With r²SCAN, we obtain for the (110) facet of Al₄CuCo₃ in P4/mmm (4.0 Å film) an average distance from each atom to its closest neighbor of 2.441 angstrom, a film thickness t from the outermost nuclear positions of 2.094 angstrom and a minimum nearest-neighbour distance of 2.420 angstrom.